DFT results

Within HSEsol, the cesium lutetium cadmium selenide CsLuCdSe₃ in #63 is found to have an average volume per atom of 30.2 Å3/atom.

Within DFT-r2SCAN, BaSbO₃ in #148 is found to have a ρ of 6.68 g cm⁻³ and an atomization energy per atom of 4.82 eV/atom.

the scandium tantalum carbide Sc₂TaC₂ in #164 was studied in r2SCAN+D4, where its formation energy per atom equals -0.78 eV/atom.

Ca2CuNi2V3O12 in Iba2 was studied in r2SCAN+U, where its formation energy per atom equals -2.31 eV/atom.

Within DFT-HSE06, MgCd2ZnSb4 in Pc is found to have a formation energy per atom of -0.16 eV/atom.

the lanthanum oxide La₂O in #123 was studied in DFT-r2SCAN, where its calculated band gap E_g equals 0.00 eV.

Within DD-r2SCANH with spin-orbit coupling, Be2InGa3Sn2As8 in P-4 is found to have a calculated band gap E_g of 1.26 eV.

Within DFT-r2SCAN, Pa₂Fe₃Co intermetallic in #194 is found to have a formation energy per atom of -0.07 eV/atom.

Within r2SCAN+rVV10, PtSnSe in Pbca is found to have a shear modulus of elasticity of 58 GPa and a tensile modulus of 148 GPa.

Within DFT-r2SCAN, Y₃O₂NS in #186 is found to have a bulk modulus B_0 of 118 GPa.

Within r2SCAN+rVV10, AgHgCdInS4 in I-4 is found to have a bulk modulus B_0 of 63 GPa.

A (101̄2)-oriented surface of Li₃Pd₂Be₁₃ intermetallic in #187 was studied in DFT-r2SCAN, where its surface energy per unit area equals 1.94 J m-2.